{"compound": "α-cristobalite SiO2(101) with 4.9 single silanols per nm²", "system": "C atom (in C2H5Cl2HfO2; bonded to 2 H, O and C; one of 2 alike) of the adsorbed product of the step O-HfCl3* + glycol → O-HfCl2(OCH2CH2OH)* + HCl (earlier: HfCl4 binds at O-H and loses Cl as HCl), coverage 0.61 per nm²", "method": "r2SCAN ΔSCF on r2SCAN+rVV10 geometries", "remark": "its lab check passed, but had no case like this; the product may have lower forms", "C 1s BE (vs. E_vac of the adsorbate-free surface, one-point calibration to experiment) [eV]": 292.56}